Computed values

Task: estimate the SCAN result for rhombohedral As₄PSb₃ (space group R3m) (remark: doubtful: it includes the strain energy of another functional's geometry).
Answer: energy relative to the composition-weighted average of AsP and SbAs in their R3m forms 25.80 meV per atom